Computed values

compound; symmetry; system; theory; remark; result
Nb₃B₄; C2/m; Na atom occupying a Nb lattice site (Na_Nb) (12-fold site), sublattice concentration 1/15; HSE06; -; substitution energy E_sub 3.46 eV
ZrVTe₄; P2/m; -; rVV10; -; "DOS spin polarization near EF 63.59 %; Hill shear modulus 17.45 GPa; E_VRH 44.61 GPa; maximum site-projected spin moment 1.550 μ_B; Poisson's ratio νH in the Hill approximation 0.278"
Hf2Au2In; P42/mnm; (101) surface, 10.2 Å film; PET-OMat-S (machine-learned potential); -; surface energy per unit area 1.37 J m-2
Ag₂CdSiS₄; Pmn2₁; O atom occupying a S lattice site (O_S) (site 1 of 3), sublattice concentration 1/16; PBEsol; -; substitution energy E_sub -1.48 eV
TaSnSe₂ (11-20); P-6m2; film thickness 8.5 Å; MACE-MPA-0 (machine-learned potential); -; surface energy per unit area 0.68 J m-2
RuPSe; P21/c; (010) surface, 5.9 Å film; r²SCAN+D3(BJ)-ATM; -; surface energy per unit area 1.44 J m-2
HfTi2N3; P4/nmm; neutral Hf vacancy, 48-atom cell, from the pure elements; PET-OMAD-S (machine-learned potential); -; defect formation enthalpy ΔHf 2.91 eV
sanguite (KCuCl3); P21/c; (010) surface, 13.7 Å film; PBEsol+D3(BJ); not the ground state; maximum site-projected spin moment 0.000 μ_B
CuBiS2; Fdd2; (100) surface, 7.6 Å film; HSEsol; -; IP 5.04 eV
HfZr₃Ti₄N₄; Pm; neutral Zr interstitial (Zrᵢ), 24 atoms/cell; r²SCAN+rVV10; doubtful: the average over energy may be far from the value at the Fermi level itself, and can even change the other way; electronic density of states near the Fermi level (within about 0.4 eV) 0.474 states/eV per atom
Sr₄Sb₂N; I4/mmm; -; r²SCAN+SOC; -; electronic density of states near the Fermi level (within about 0.2 eV) 0.616 states/eV per atom
YInSe2S; Cm; -; optB88-vdW; -; calculated energy gap 0.47 eV